Formula, Space group, System, Functional, Remark, Isotropic hyperfine coupling constant a_iso for ¹¹⁵In [MHz], Anisotropic ¹¹⁵In hyperfine interaction constant b (A∥ = a + 2b) [MHz]
cubic indium sesquioxide, -, "In monovacancy paired with a Hf-on-In substitution, charge -1, spin 1/2, on the In site with 6 O at a mean 2.18 Å and the In site with 6 O at a mean 2.19 Å, about C1 symmetry, nucleus: In with 6 O at 2.14 to 2.20 Å, 4.5 Å from the atom with the most spin", r2SCAN on HSE06 geometries, this charge is never the stable one; the isotropic part lacks core polarization, -34.2, 1.47
zinc-blende indium monophosphide, F-43m, "Si-on-P substitution, charge 0, spin 1/2, about Cs symmetry, nucleus: In with 4 P at 2.56 to 2.57 Å, 6.47 Å from the atom with the most spin, mean of 2 alike", HSE, sensitive to the k-mesh; the isotropic part lacks core polarization, -26.1, 7.37